First-principles data

According to r2SCAN+rVV10, the etch step (*O)HfF3 + H2O(g) → *OH + HfF3(OH)(g) (H2O breaking the last Hf-O back bond; once the site has reacted with 2 HF; Hf in place of the reacting Si atom; the site also has a dative bond to *OH) on α-cristobalite SiO₂(101) at a single-silanol coverage of 4.9 groups/nm² (simulation box with 1.63 nm² in-plane area) (remark: the reference surface relaxed to a lower form; the saddle covers only part of the step) has a calculated transition-state bandgap of the thin slab with surface states of 6.10 eV.